orthorhombic CrB, P_B, 1 in 12
functional: PBEsol
substitution energy: 1.43 eV